First-principles data

- WSn2 intermetallic (P6_222, No. 180), (0001) facet, d_slab = 12.5 Å: PBE surface energy 0.81 J/m2
- (0001)-oriented rhombohedral elemental antimony surface, d_slab = 11.0 Å: PBEsol surface energy 0.29 J/m2
- (110)-oriented LiAsSe2 surface (C2/m, No. 12), d_slab = 16.2 Å: r2SCAN (remark: doubtful: the cells may differ in a second way, such as a distortion that only some of them made, so their differences needn't come from the stated change) surface energy 0.11 J/m2
- LiZn intermetallic (Fd-3m, No. 227), (001) facet, d_slab = 7.4 Å: PET-OMAD-S (machine-learned potential) surface energy 0.94 J/m2
- sphalerite (zinc(II) sulfide), (110) facet, d_slab = 7.6 Å: rev-vdW-DF2 (remark: doubtful: it includes the strain energy of another functional's geometry) surface energy 0.60 J/m2
- (11-20)-oriented GaBNSb surface (R3m, No. 160), d_slab = 5.2 Å: PET-OMat-S (machine-learned potential) surface energy 0.45 J/m2
- thallium gallium aluminum phosphide (TlGaAlP3) (Imm2, No. 44), (010) facet, d_slab = 6.0 Å: PBE surface energy 0.69 J/m2
- ScGaN2 (Pmn21), (100) surface, 8.3 Å film: PBEsol surface energy 1.46 J/m2
- (11-20)-oriented CaFI surface (P6_3/mmc, No. 194), d_slab = 5.5 Å: PBE surface energy 0.11 J/m2
- Hf2Ni3Si4 (Cmce), (110) surface, 9.6 Å film: PBEsol surface energy 2.19 J/m2
- (11-20)-oriented Sn3SSeTe surface (P3m1, No. 156), d_slab = 6.4 Å: MACE-MPA-0 (machine-learned potential) surface energy 0.33 J/m2
- (11-20)-oriented Zn2SSe surface (P3m1, No. 156), d_slab = 7.8 Å: LDA surface energy 0.56 J/m2
- zinc-blende CdTe (F-43m), (110) surface, 11.4 Å film: PET-OMat-S (machine-learned potential) surface energy 0.20 J/m2
- palladium nickel silicide (PdNiSi2) (P2_1, No. 4), (100) facet, d_slab = 4.5 Å: PBEsol surface energy 1.00 J/m2
- (11-20)-oriented HfNbCN surface (P-6m2, No. 187), d_slab = 3.7 Å: PBEsol surface energy 1.93 J/m2
- NiCuAl (I4mm), (110) surface, 8.2 Å film: r2SCAN (remark: doubtful: it includes the strain energy of another functional's geometry) surface energy 1.60 J/m2
- cobalt platinum silicide (CoPtSi2) (Pmc2_1, No. 26), (010) facet, d_slab = 17.7 Å: PET-OMat-S (machine-learned potential) surface energy 1.96 J/m2
- nickel (Ni) (Fm-3m, No. 225), (111) facet, d_slab = 4.0 Å: MACE-MPA-0 (machine-learned potential) surface energy 1.88 J/m2; vs lab value: Ni (Fm-3m): mean surface energy = 1.73 J/m²
- lead tin sulfide (PbSnS2) (Pmc2_1, No. 26), (110) facet, d_slab = 14.8 Å: PBE surface energy 0.20 J/m2
- NbReGe4 (C2/m), (100) surface, 4.1 Å film: PBEsol surface energy 1.49 J/m2
- (010)-oriented Nb4CN surface (P2_1/m, No. 11), d_slab = 9.3 Å: r2SCAN+rVV10 (remark: doubtful: it includes the strain energy of another functional's geometry) surface energy 3.28 J/m2
- (010)-oriented SnSi2N4 surface (P2_1/m, No. 11), d_slab = 6.1 Å: PET-OMAD-S (machine-learned potential) surface energy 1.98 J/m2
- NaYBi intermetallic (I4/mmm, No. 139), (001) facet, d_slab = 8.3 Å: PET-OMAD-S (machine-learned potential) surface energy 0.20 J/m2
- (001)-oriented C49 titanium disilicide surface (Cmcm, No. 63), d_slab = 3.6 Å: LDA (remark: doubtful: it includes the strain energy of another functional's geometry) surface energy 2.02 J/m2
- sodium barium phosphide (NaBaP) (P-62m, No. 189), (10-10) facet, d_slab = 13.6 Å: MACE-MPA-0+D3(BJ) (machine-learned potential) surface energy 0.80 J/m2
- potassium iron arsenide (KFe2As2) (I4/mmm, No. 139), (101) facet, d_slab = 7.1 Å: PET-OMat-S (machine-learned potential) surface energy 0.80 J/m2
- FeMo2 intermetallic (P-3m1, No. 164), (11-20) facet, d_slab = 6.5 Å: EAM (force field) surface energy 2.00 J/m2
- gold copper oxide (AuCu3O2) (R-3m, No. 166), (0001) facet, d_slab = 11.6 Å: PBEsol surface energy 0.50 J/m2
- TiNbRu2 (Fm-3m), (110) surface, 8.7 Å film: PBEsol surface energy 2.38 J/m2
- TiCrN2 (P4/mmm), (110) surface, 4.2 Å film: MACE-MPA-0 (machine-learned potential) surface energy 1.17 J/m2
- yttrium scandium nitride (YScN2) (P4/mmm, No. 123), (110) facet, d_slab = 9.4 Å: PBEsol surface energy 1.03 J/m2
- bismuth oxyselenide (Bi2O2Se) (I4/mmm, No. 139), (101) facet, d_slab = 7.5 Å: LDA (remark: doubtful: it includes the strain energy of another functional's geometry) surface energy 0.58 J/m2